{"compound": "Ni(C2H4)⁻ + CO channel of dissociative attachment to Ni(C2H4)(CO) in the gas phase", "method": "PBE0-D3(BJ)//ωB97X-D3(BJ)", "remark": "not checked against measurements", "thermochemical threshold energy at 0 K [eV]": 1.78}
{"compound": "gas-phase dissociative electron attachment e⁻ + n-C3F7 → C2F4⁻ + CF3", "system": "parent molecule: heptafluoropropyl radical", "method": "ωB97M-V//ωB97X-D3(BJ)", "remark": "not checked against measurements", "thermochemical threshold energy at 0 K [eV]": 1.82}